Computed values

| Crystal | Space group | System | Method | Remark | Substitution energy [eV] |
|---|---|---|---|---|---|
| Ta₆VRu | I4/mmm | Cu(Ru), 1 of 4 replaced | PET-OMat-S (machine-learned potential) | - | 2.0 |
| La₂Rh₃Ge | R3̄m | In(Ge), 1 of 4 replaced | PET-MAD-S 1.6 (machine-learned potential) | - | 0.7 |
| nevskite (BiSe) | - | vanadium replacing bismuth (site 1 of 3), 1 of 18 replaced | rVV10 | - | 0.2 |
| Ba₂Pt₃PdGa₄ | C222 | Ge(Ga) (site 3 of 3), 1 of 12 replaced | PET-OMAD-S (machine-learned potential) | - | 0.0 |
| Pt₉In₂Bi | P4/mmm | As(Bi), 1 of 4 replaced | DFT (r2SCAN) | - | 0.1 |
| CaHfO₃ | Cmcm | La(Ca) (4-fold site), 1 of 8 replaced | hybrid DFT (HSE06) | doubtful: it includes the strain energy of another functional's geometry | 1.3 |
| W₂C | P3̄1m | Cr(W), 1 of 18 replaced | r2SCAN+rVV10 | - | 0.2 |
| HfZr₂NbN₄ | P4/mmm | Na(Zr), 1 of 8 replaced | DFT (r2SCAN) | doubtful | 2.0 |
| HfZr₃N₂ | Cmmm | Mo(Hf), 1 of 4 replaced | GAM | - | 1.5 |
| Ba4SbBiO | I4mm | Te substituting for Sb, 1 in 5 | r2SCAN+D4 | doubtful: it includes the strain energy of another functional's geometry | -0.6 |
| Ba₂ZnAl₇ | P4̄m2 | Y(Ba), 1 of 8 replaced | DFT-LDA | doubtful: it includes the strain energy of another functional's geometry | 0.1 |
| RhIn2S4 | Imma | N substituting for S (next to 3 In and 1 Rh), 1 in 16 | hybrid DFT (HSE06) | - | 1.8 |
| Pt₃Si | C2/m | Ni(Pt) (site 1 of 3), 1 of 24 replaced | PET-OMat-S (machine-learned potential) | - | 0.2 |
| LaYAg₂ | Fm3̄m | Li(Ag), 1 of 16 replaced | DFT (PBEsol) | - | 0.7 |
| PdAl₂ | Fm3̄m | Li(Pd), 1 of 8 replaced | r2SCAN+rVV10 | - | 2.7 |
| YCo4Al | P-6m2 | Ni substituting for Co (6-fold site), 1 in 24 | DFT (PBEsol) | - | -0.1 |